Simulation summary

According to r2SCAN meta-GGA, a (011)-oriented surface of Y2Ni2Sn in Immm, No. 71 (YNi-terminated, with Sn beneath) has a work function Φ of 3.0 eV.
According to r2SCAN+rVV10, a (210)-oriented surface of luzonite-type In0.75Ga0.25As in P-43m, No. 215 (terminated by a half layer of InGa, with As beneath, from the bulk band edges) has an ionisation energy of 4.9 eV.
According to HSE06 hybrid DFT, substitutional La on the Ba site (La_Ba) in rhombohedral BaTiO3 (remark: further charges may be stable) has a ZPL position for hole capture by a center of charge 0 of 3.60 eV, a structural relaxation energy after a defect of charge 0 captures a hole of 0.98 eV, a ⟨ħω⟩ (h⁺ capture, initial q = 0) of 74 meV, a lower bound to the Huang-Rhys S factor for hole capture at a centre in charge state 0 of 13.3, a classical hole capture barrier (q = 0) of 1.75 eV and a peak photon energy emitted if hole capture by the 0 charge state is radiative of 2.62 eV.
At the r2SCAN meta-GGA level, a (20-1)-oriented surface of Ca2NbN3 in C2/c, No. 15 (N-terminated, with Ca2NbN beneath, from the bulk band edges) shows an E_vac − E_CBM of 2.1 eV.
According to HSE06 hybrid DFT, the N–Zr complex (N_O–Zr_Ga) in monoclinic Ga2O3 has a transition level ε(2+/+) measured from the VBM of 1.39 eV, a transition level ε(2+/+) measured down from the CBM of 2.80 eV, a transition level ε(+/0) measured from the VBM of 1.69 eV and a transition level ε(+/0) measured down from the CBM of 2.50 eV.
According to r2SCAN meta-GGA, a (010)-oriented surface of LaCuGe2 in Cmcm, No. 63 (Cu-terminated, with 2 Ge beneath and, on the other side, La-terminated, with Ge beneath) has an average surface formation energy of 1.40 J m-2 and an average of the principal surface stresses (mean of both faces, tension positive) of 1.1 N/m.
At the r2SCAN+rVV10 level, the (001) surface of Ag2HgSnTe2S2 in Fmm2 (ending in half a plane of Ag over 2 S) shows a work function Φ of 5.2 eV.
At the r2SCAN meta-GGA level, a (110)-oriented surface of Y3SbO7 in Cmcm, No. 63 (terminated by a half layer of O, with 2 O and Y beneath and, on the other side, terminated by a half layer of O, with 3 O beneath) shows an average surface formation energy of 1.32 J m-2, an occupied surface-state energy referenced to the valence band top of 0.62 eV, an unoccupied surface-state position below the conduction band edge of 0.57 eV and an average of the principal surface stresses (mean of both faces, tension positive) of 1.9 N/m.
At the r2SCAN+rVV10 level, the neutral In vacancy (V_In) in InBi in P4/nmm, No. 129 (under indium-rich conditions) (remark: ends as Bi on In's site beside a vacancy of Bi) shows an E_form of 1.1 eV.
According to r2SCAN meta-GGA, the neutral Cr vacancy (V_Cr) in CrCoP in Pnma, No. 62 (under chromium-rich conditions) has an E_form of 0.7 eV.
At the HSE06 hybrid DFT level, C on O's site next to interstitial F in monoclinic HfO2 in P21/c (remark: C_O–F_i(+1) can rearrange into a lower defect; C_O–F_i can rearrange into a lower defect; F_i can rearrange into a lower defect) shows an Eb for C_O²⁺ + F_i⁻ -> (C_O-F_i)⁺ (energy cost of separating the pair) of 2.25 eV.
According to HSE06 hybrid DFT, a Cu interstitial (Cu_i) in cubic Ag2O has a transition level ε(+/0) measured from the VBM of 0.99 eV and a transition level ε(+/0) measured down from the CBM of 0.15 eV.
According to r2SCAN with HSE06 band edges, substitutional K on the Ba site (K_Ba) in BaSi7P10 in P1, No. 1 (Δμ at the growth limit of lowest defect ΔHf) (remark: further charges may be stable) has an energy of formation for net charge 0 with the electron chemical potential at the VBM of 0.85 eV and an energy of formation for net charge -1 with the electron chemical potential at the VBM of 1.22 eV.
According to r2SCAN meta-GGA, a (11-1)-oriented surface of CaCuP4O12 in C2/c, No. 15 (terminated by O (out of PO), with a half layer of P, 3 O, P (out of PO) and O beneath) has an outward displacement of the outermost O atoms relative to the slab centre of 0.33 Å.
At the r2SCAN+rVV10 level, the (001) surface of CdZn3Se4 in Amm2 (ending in half a plane of CdZn over Se, from the bulk band edges) shows an ionisation energy of 5.4 eV.
At the HSE06 hybrid DFT level, the (100) surface of HgCdTe2 in P-4m2 (ending in CdTe over HgTe, from the bulk band edges) shows an ionisation energy of 5.4 eV.